Computed values

formula & space group & theory & result \\
\hline
Bi3 O6 Sc1 & R$\bar{3}$ & DFT (r2SCAN) & elastic shear modulus 36 GPa; E 92 GPa \\
Th2C2As & C2/c & r2SCAN, Reuss's bound at 300 K & Reuss bulk modulus K$_R$ at 300 K (r2SCAN) 103.4 GPa \\
Al3 Cr3 Li4 O16 Sb2 & Cm & PBEsol+DMFT at 600 K & relative DMFT spectral weight of the magnetic ions at the poorer gap edge (taken as 0 for no gap or a gap set by a wide band) 59 % \\
K2 Mn2 O9 Si3 & Pc & DFT (r2SCAN) & atomic volume 14.0 Å3/atom \\